DFT results

* α-quartz silicon(IV) oxide (P3221), pair made of a C dopant on an O site and interstitial H, charge 0, spin 1/2, about C1 symmetry, nucleus: O with 2 Si at 1.61 to 1.62 Å, 2.8 Å from the atom with the most spin: DD-PBE0 on HSE06 geometries isotropic hyperfine interaction with the oxygen-17 nucleus -6.80 MHz, ¹⁷O anisotropic HFCC A_aniso (A∥ = A_iso + 2A_aniso) -2.47 MHz, ¹⁷O nuclear quadrupole coupling e²Qq/h -5.16 MHz, atomic spin population (Voronoi partitioning) 0.015 electrons
* Mo((CH3)3CN)2(N(CH3)2)2 adsorbed on Mo(111): optB88-vdW//rev-vdW-DF2 (remark: the same calculation in rev-vdW-DF2 missed its lab check; some starts fell apart, so it may be short-lived) adsorbate binding energy (negative = attractive) -4.68 eV, formation energy referenced to solid Mo and gas-phase CH4, NH3 and H2 5.44 eV
* a-GaZnO (Ga:Zn = 5:1), O atom (bonded to 3 Ga; 3.02 Å from the defect) at an O vacancy (charge 0; the missing O was bonded to 3 Ga; nearest metals Ga at 1.5 Å, Ga at 1.6 Å, Ga at 2.2 Å, Ga at 3.4 Å and Ga at 3.7 Å): LAK on r2SCAN geometries (remark: such values missed their lab check; a learned potential made the glass) ¹⁷O QCC (C_Q) 4.59 MHz
* bcc Mo(110)/bcc Mo(110) contact with a bcc Ta(110) interlayer 7 atomic planes thick, stacking listed from the bottom, up to 3.1% strain, close-packed rows aligned: DFT (r2SCAN) (remark: an idealized interface) plane-to-plane distance from the lowest tantalum layer to the molybdenum layer directly beneath it 2.27 Å, shortest Mo–Ta distance across the interface between the lower Mo and the Ta layer 2.77 Å
* Hf0.5Zr0.5O2:Cd (Pca2₁, 6.25% cation-site substitution, 3.12% of O sites vacant for charge balance), no applied stress, one SQS realization with cell contents Hf15Zr15Cd2O62: hybrid DFT (HSE06) (remark: not checked against measurements) lattice constant a 5.258 Å, cell parameter b 5.046 Å, c-axis lattice parameter 5.110 Å
* Si3Ge:Sb (P-4m2, [Sb] = 3.8×10²⁰ cm⁻³, 3.12% of Ge sites), ordered alloy, periodically repeated neutral dopants, lattice constants fixed at the undoped r2SCAN values, no SOC: LAK on r2SCAN geometries (remark: the same calculation in HSE06 missed its lab check) calculated ΔEg on doping (host-like band edges) -0.050 eV
* gaseous RuH(CO)2, name: dicarbonylhydridoruthenium: ωB97X-D3(BJ) Ru-H internuclear distance 1.560 Å, centre-to-ligand Ru–C distance 1.933 Å, carbon–ruthenium–carbon angle 162 °, angle between the Ru–C and Ru–H bonds 81 °
* an adlayer of CO on Si-terminated TiSi(210) (axes b < c < a), 0.97 nm² cell: rev-vdW-DF2 work function at a coverage of 6.2 per nm² 5.61 eV, mean net charge per adsorbate from Bader analysis, coverage 6.2 per nm² -0.31 e, work function at a coverage of 8.2 per nm² 5.79 eV, mean net charge per adsorbate from Bader analysis, coverage 8.2 per nm² -0.31 e, work function at a coverage of 9.2 per nm² 5.90 eV, mean net charge per adsorbate from Bader analysis, coverage 9.2 per nm² -0.32 e
* wurtzite-structure ZnO alloyed with Mg at 50% cation-site occupancy, Mg atoms filling entire columns along c, Zn24Mg24O48 periodic cell, no epitaxial constraint, relaxed lattice, free of domain walls: DFT-LDA (remark: not checked against measurements) elastic constant C11 210 GPa, elastic constant C12 123 GPa, elastic constant C13 111 GPa, elastic constant C33 190 GPa, elastic constant C44 45 GPa
* bare RuAl(110), surface Ru atom (bonded to 6 Al and 4 Ru, and to S of the adsorbate; 0.1 Å above the adsorbate-free surface's top heavy atom; one of 2 alike) beside intact adsorbed SO2, coverage 1.00 per nm²: r2SCAN on r2SCAN+rVV10 geometries Bader charge on Ru in the ground state -1.36 e, q_Bader(Ru) with the core hole (hole charge included) -1.31 e
* carbon–argon neutral-atom pair in isolation, lowest state found, referenced to the free atoms: scalar-relativistic r2SCAN (remark: not checked against measurements) interaction energy ΔE_int at 1.4 Å 3.896 eV, interaction energy ΔE_int at 1.5 Å 2.525 eV, interaction energy ΔE_int at 1.6 Å 1.645 eV, interaction energy ΔE_int at 1.8 Å 0.661 eV, interaction energy ΔE_int at 2 Å 0.208 eV, interaction energy ΔE_int at 2.2 Å 0.018 eV
* Si2N2O with an amorphous structure, one triplet O2 molecule, at the bottleneck of one simulation cell, centered 1.54 Å from the nearest atom of the unperturbed glass, shortest guest–host contact O···N 2.22 Å: transition-state theory on r2SCAN+rVV10 (remark: not checked against measurements; a learned potential made the glass; the search can miss sites where the gas takes an electron or reacts; for the intact gas, which may also react with the glass; the gas reacts beyond the saddle; uncertain by an order of magnitude or more; a real film may be far more permeable) decimal logarithm of the permeability P (mol m⁻¹ s⁻¹ Pa⁻¹) of that simulation cell in the dilute-gas limit at 25 °C -74.0, decimal logarithm of the permeability P (mol m⁻¹ s⁻¹ Pa⁻¹) of that simulation cell in the dilute-gas limit at 200 °C -52.5, decimal logarithm of the permeability P (mol m⁻¹ s⁻¹ Pa⁻¹) of that simulation cell in the dilute-gas limit at 400 °C -41.6, decimal logarithm of the permeability P (mol m⁻¹ s⁻¹ Pa⁻¹) of that simulation cell in the dilute-gas limit at 900 °C -30.4